According to DFT (r2SCAN), Pt6Sn2B in #12 has a mean atomic volume of 16.1 Å^3/atom.
At the DFT (r2SCAN) level, Chevrel phase ErMo6S8 shows an ε2 at 3 eV excluding the intraband (Drude) term of 14 and an ε2 at 5 eV excluding the intraband (Drude) term of 12.
At the DFT (r2SCAN) level, Sr2La4Sn3O2 in #139 shows a bulk modulus K of 53 GPa.
According to DFT (r2SCAN), Cr3Mn2Ga2 in R-3m has a stiffness matrix element C11 of 198 GPa, a stiffness matrix element C12 of 42.4 GPa, a stiffness matrix element C13 of 34.1 GPa, a stiffness matrix element C33 of 211 GPa, a stiffness matrix element C44 of 46.3 GPa and a stiffness matrix element C14 of 39.9 GPa.
At the r2SCAN+rVV10 level, gypsum (CaSO4·2H2O) shows an average Bader volume of Ca of 11.4 Å³, an average Bader volume of H of 1.8 Å³, an average Bader volume of S of 3.4 Å³ and an average Bader volume of O of 16.2 Å³.
At the r2SCAN+rVV10 shifted to the HSE06 gap level, Si2Se3S in #8 shows a refractive index n for 589 nm light polarised at 43° to the c axis of 2.19, a refractive index for 589 nm light polarised at an angle of 12° to the a-axis of 2.26 and an index of refraction for b-polarized light (589 nm) of 2.48.
According to DFT (r2SCAN), ScHfNiRh in #216 has a formation enthalpy of -0.69 eV/atom.
According to r2SCAN+rVV10, C22H18CuN2O18Yb2 in P-1 has a magnetisation μ0M of 0.019 T.
According to DFT (r2SCAN), AuGaAl in #131 has a Vzz(Ga) of 2.16 ×10²¹ V/m², an EFG asymmetry (Ga) of 0.00, a Ga quadrupolar coupling magnitude of 8.94 MHz, a Ga NQR frequency ν_NQR (highest line) of 4.47 MHz, a Vzz(Al) of -0.68 ×10²¹ V/m² and an EFG asymmetry (Al) of 0.00.
According to r2SCAN+rVV10, Sr2Y4Sb3N2 in #139 has an unscreened Drude plasma frequency ħω_p of 1.75 eV, a lowest principal unscreened plasma frequency of 0.23 eV, a position of the lowest plasmon resonance of 13.99 eV, a total solar absorptance of an opaque surface of 69 %, a VLT (10 nm film) of 52 % and a hyperbolic spectral bandwidth Δ(ħω) of 0.08 eV.
At the DFT (r2SCAN) level, Sb-121 Moessbauer spectrometry of Y2Pd9Sb in #123 shows a Sb Mössbauer isomer shift with respect to InSb of 0.43 mm/s, a quadrupolar coupling constant at the Sb nucleus of -0.30 mm/s, a Vzz(Sb) of 0.69 ×10²¹ V/m² and an EFG asymmetry (Sb) of 0.00.
According to DFT (r2SCAN), Mg2Ni2Zn in #127 has a Vzz(Mg) of 1.56 ×10²¹ V/m², an EFG asymmetry (Mg) of 0.45, a Mg quadrupolar coupling magnitude of 7.50 MHz, a Mg NQR frequency ν_NQR (highest line) of 2.17 MHz, a Vzz(Ni) of 1.58 ×10²¹ V/m² and an EFG asymmetry (Ni) of 0.29.